DFT results

Ta2Mn in I4/mmm by PBEsol+DMFT => largest lasting magnetic moment of any d shell in the paramagnetic regime 0.019 Bohr magnetons, largest equal-time local magnetic moment of any d shell 1.789 Bohr magnetons, mass enhancement m*/m 1.129
ZrMoS4 in R3m by PBEsol+DMFT => largest lasting magnetic moment of any d shell in the paramagnetic regime 0.077 Bohr magnetons, largest equal-time local magnetic moment of any d shell 1.760 Bohr magnetons, mass enhancement m*/m 1.016
anti-CdI2-type Ti2O, -1% uniaxial strain along [1-100] by PBEsol+DMFT => largest lasting magnetic moment of any d shell in the paramagnetic regime 0.091 Bohr magnetons, largest equal-time local magnetic moment of any d shell 1.575 Bohr magnetons, mass enhancement m*/m 1.221
TiGaSi in Cmcm by PBEsol+DMFT => largest lasting magnetic moment of any d shell in the paramagnetic regime 0.124 Bohr magnetons, largest equal-time local magnetic moment of any d shell 1.637 Bohr magnetons, mass enhancement m*/m 1.125
Hf2NiGa in P4/mmm by PBEsol+DMFT => largest lasting magnetic moment of any d shell in the paramagnetic regime 0.118 Bohr magnetons, largest equal-time local magnetic moment of any d shell 1.044 Bohr magnetons, mass enhancement m*/m 1.117
CsCl-type RhAl by PBEsol+DMFT => largest lasting magnetic moment of any d shell in the paramagnetic regime 0.058 Bohr magnetons, largest equal-time local magnetic moment of any d shell 1.120 Bohr magnetons, mass enhancement m*/m 1.074
WPtNi in P4/nmm by PBEsol+DMFT => largest lasting magnetic moment of any d shell in the paramagnetic regime 0.348 Bohr magnetons, largest equal-time local magnetic moment of any d shell 1.024 Bohr magnetons, mass enhancement m*/m 1.929
PdAg2 in P-3m1 by PBEsol+DMFT => largest lasting magnetic moment of any d shell in the paramagnetic regime 0.010 Bohr magnetons, largest equal-time local magnetic moment of any d shell 0.604 Bohr magnetons, mass enhancement m*/m 1.027
Ru2Al3 in I4/mmm, +1% uniaxial strain along [100] by PBEsol+DMFT => largest lasting magnetic moment of any d shell in the paramagnetic regime 0.032 Bohr magnetons, largest equal-time local magnetic moment of any d shell 1.367 Bohr magnetons, mass enhancement m*/m 1.081
tetragonal PdO in P42/mmc by PBEsol+DMFT => largest lasting magnetic moment of any d shell in the paramagnetic regime 0.044 Bohr magnetons, largest equal-time local magnetic moment of any d shell 0.859 Bohr magnetons, mass enhancement m*/m 1.184
WMoTe4 in Cmm2 by PBEsol+DMFT => largest lasting magnetic moment of any d shell in the paramagnetic regime 0.025 Bohr magnetons, largest equal-time local magnetic moment of any d shell 1.778 Bohr magnetons
half-Heusler HfRuSb by PBEsol+DMFT => largest lasting magnetic moment of any d shell in the paramagnetic regime 0.114 Bohr magnetons, largest equal-time local magnetic moment of any d shell 1.436 Bohr magnetons, mass enhancement m*/m 1.068
NiAuTe in F-43m, on the lattice of NiCuTe by PBEsol+DMFT => largest lasting magnetic moment of any d shell in the paramagnetic regime 0.054 Bohr magnetons, largest equal-time local magnetic moment of any d shell 0.922 Bohr magnetons, mass enhancement m*/m 1.176
Y4Co4Si3Ge in I4mm by PBEsol+DMFT => largest lasting magnetic moment of any d shell in the paramagnetic regime 0.206 Bohr magnetons, largest equal-time local magnetic moment of any d shell 1.406 Bohr magnetons, mass enhancement m*/m 1.165
Fe3GaSi2 in P6/mmm, -0.8% biaxial strain in the (0001) plane by PBEsol+DMFT => largest lasting magnetic moment of any d shell in the paramagnetic regime 1.041 Bohr magnetons, largest equal-time local magnetic moment of any d shell 1.918 Bohr magnetons, mass enhancement m*/m 2.669
TaNiP in P-6m2, on the lattice of HfNiP by PBEsol+DMFT => largest lasting magnetic moment of any d shell in the paramagnetic regime 0.000 Bohr magnetons, largest equal-time local magnetic moment of any d shell 0.992 Bohr magnetons, mass enhancement m*/m 1.062
FeBe3 in P4/mmm by PBEsol+DMFT (remark: not the ground state) => largest lasting magnetic moment of any d shell in the paramagnetic regime 0.787 Bohr magnetons, largest equal-time local magnetic moment of any d shell 1.674 Bohr magnetons, mass enhancement m*/m 2.353
rhombohedral La2MnNiO6 by PBEsol+DMFT => largest lasting magnetic moment of any d shell in the paramagnetic regime 2.957 Bohr magnetons, largest equal-time local magnetic moment of any d shell 3.145 Bohr magnetons
SrNb2Si2C in P4/mmm by PBEsol+DMFT => largest lasting magnetic moment of any d shell in the paramagnetic regime 0.154 Bohr magnetons, largest equal-time local magnetic moment of any d shell 1.702 Bohr magnetons, mass enhancement m*/m 1.142
TaNi3 in Pm-3m by PBEsol+DMFT => largest lasting magnetic moment of any d shell in the paramagnetic regime 0.109 Bohr magnetons, largest equal-time local magnetic moment of any d shell 1.050 Bohr magnetons, mass enhancement m*/m 1.181
NbCo5 in P-62m, on the lattice of MnCo5 by PBEsol+DMFT => largest lasting magnetic moment of any d shell in the paramagnetic regime 0.298 Bohr magnetons, largest equal-time local magnetic moment of any d shell 1.722 Bohr magnetons, mass enhancement m*/m 1.536
MoN2F4 in P-1, +1.6% uniaxial strain along [100] by PBEsol+DMFT => largest lasting magnetic moment of any d shell in the paramagnetic regime 1.885 Bohr magnetons, largest equal-time local magnetic moment of any d shell 2.110 Bohr magnetons
2H-CrS2 in P63/mmc, +5.4% shear strain between [11-20] and [0001] by PBEsol+DMFT => largest lasting magnetic moment of any d shell in the paramagnetic regime 0.054 Bohr magnetons, largest equal-time local magnetic moment of any d shell 1.889 Bohr magnetons
CuAgMnSnSe4 in I-4, on the lattice of CuAgHgSnSe4 by PBEsol+DMFT => largest lasting magnetic moment of any d shell in the paramagnetic regime 4.557 Bohr magnetons, largest equal-time local magnetic moment of any d shell 4.596 Bohr magnetons